Calculated properties

Q: What does optB88-vdW on rev-vdW-DF2 geometries give for an ordered monolayer of the alkyne C10H18 (R-C≡CH → RCC* + ½ H2, R = octyl) on (100) face of bare copper (surface density 3.94 molecules per nm², 1 in each cell) (remark: this kind of calculation missed its lab check; such changes were mostly too negative; noisy by about 0.05 eV)?
A: The ΔΦ is -1.52 eV.

Task: estimate the r2SCAN+rVV10 on rev-vdW-DF2 geometries result for an ordered monolayer of the thiol C12H23F3S (R-SH → RS* + ½ H2, R = 12,12,12-trifluorododecyl) on (110) face of bare tungsten (surface density 4.72 molecules per nm², 1 in each cell) (remark: this kind of calculation missed its lab check; such changes were mostly too negative).
Answer: ΔΦ -0.91 eV

Task: estimate the rev-vdW-DF2 result for an ordered monolayer of the thiol C18H38S (R-SH → RS* + H*, R = octadecyl, H* on a surface anion) on pristine (-111) facet of monoclinic-phase HfO$_{2}$ (surface density 2.29 molecules per nm², 1 in each cell) (remark: this kind of calculation missed its lab check; such changes were mostly too negative).
Answer: coating-induced work function change Δφ from the vacuum level shift under flat-band conditions -0.89 eV

Task: estimate the optB88-vdW on rev-vdW-DF2 geometries result for an ordered monolayer of the carboxylic acid C5H10O2 (R-COOH → RCOO* + ½ H2, R = butyl) on (110) face of bare molybdenum (surface density 3.58 molecules per nm², 1 in each cell) (remark: this kind of calculation missed its lab check; such changes were mostly too negative; noisy by about 0.05 eV; a carboxylate has bent over, and binds through its carbon too).
Answer: ΔΦ -0.88 eV